Computed values

* Ta2VN3 [P-62m, #189]: r2SCAN maximum local magnetic moment 0.51 Bohr magnetons, spontaneous magnetization 0.00 T, magnitude of the spin polarization at the Fermi level 0.00 %, energy gain of the FM state over the most stable alternative spin configuration -16 meV per magnetic atom
* Ba2Ag [R-3m, #166]: r²SCAN+rVV10 (remark: the magnetic order is undecided) maximum local magnetic moment 0.02 Bohr magnetons, spontaneous magnetization 0.02 T, magnitude of the spin polarization at the Fermi level 3 %